Computed values

* tetragonal (P42/nmc) ZrO2 with Ga on 6.25% of the cation sites and F on 3.12% of the anion sites, stress-free, one quasi-random Zr30Ga2O62F2 cell: HSE06 on r²SCAN+rVV10 geometries (remark: not checked against measurements) HOMO offset relative to the polar orthorhombic Pca2_1 phase, with levels aligned at the anions -0.15 eV, conduction-band offset relative to the polar Pca21 phase (anion-aligned) 0.07 eV
* clean (-111)-oriented monoclinic HfO2 surface, C atom (bonded to 3 H and Al) of intact adsorbed AlMe2Cl, adsorption density 0.76 nm⁻²: PBEsol ΔSCF on r²SCAN+rVV10 geometries (remark: its lab check passed, but had no case like this) binding energy E_b of the carbon 1s level with respect to the vacuum level of the surface without adsorbates (calibrated to one measured line) 288.56 eV